First-principles data

cyclo[CH(O)CHCHCHCHCH]* + O* → cyclo[CCHCH(O)CHCHCH]* + OH* on Mo(321) was studied in RPBE//rev-vdW-DF2, where its activation energy Ea (reference: reactants adsorbed separately) equals 1.63 eV.

Within r²SCAN+rVV10//rev-vdW-DF2, the reaction Ru(cymene)(chd)* + O* → Ru(chd)* + cyclo[C(CH(CH3)2)CH(O)CHC(CH3)CHCH]* on Ru(0001) (chd: 1,3-cyclohexadiene, cymene: p-cymene) (remark: the same calculation in rev-vdW-DF2 missed its lab check; only an estimate, as no saddle converged) is found to have an activation energy Ea (reference: reactants adsorbed separately) of 1.66 eV.

the step MoO₂Br₂* + H* → MoO₂Br* + HBr* on the Si-terminated (112) facet of the tetragonal phase of MoSi₂ was studied in RPBE//rev-vdW-DF2, where its activation energy Ea (reference: reactants adsorbed separately) equals 1.15 eV.

the CHCHCCCH₂CHC + O → CCHCH₂CCCHC + OH reaction with all species adsorbed on Ir(111) was studied in rev-vdW-DF2 (remark: this method missed its lab check; a much lower path may exist), where its activation energy Ea (reference: reactants adsorbed separately) equals 1.72 eV.

Within r²SCAN+rVV10//rev-vdW-DF2, the N(CH₃)₂ + N₂H₄ → HN(CH₃)₂ + NH₂NH reaction with all species adsorbed on Hf/N-terminated HfN(100) (remark: the same calculation in rev-vdW-DF2 missed its lab check; the program warned about an electronic state; a lower minimum lies just before the saddle; the top lies below the separated reactants or products) is found to have an activation energy Ea (reference: reactants adsorbed separately) of -0.31 eV.

Within optB88-vdW//rev-vdW-DF2, the step NH₃* + Cl* → NH₂* + HCl* on Rh(111) with a preadsorbed Cl coverage of 4.0 nm⁻² (surface cell area 1.01 nm²) (remark: the same calculation in rev-vdW-DF2 missed its lab check on clean surfaces' barriers; only an estimate, as no saddle converged) is found to have an activation energy Ea (reference: reactants adsorbed separately) of 1.68 eV.

Within rev-vdW-DF2, the reaction H2* + Cl* → HCl* + H* on Ru/Si-terminated CsCl-type RuSi(110) (remark: this method missed its lab check) is found to have an activation energy Ea (reference: reactants adsorbed separately) of 0.76 eV.

the reaction CH2C* + O* → CHC* + OH* on W(110) was studied in rev-vdW-DF2 (remark: this method missed its lab check; a lower path, on which other bonds change too, may exist), where its activation energy Ea (reference: reactants adsorbed separately) equals 1.50 eV.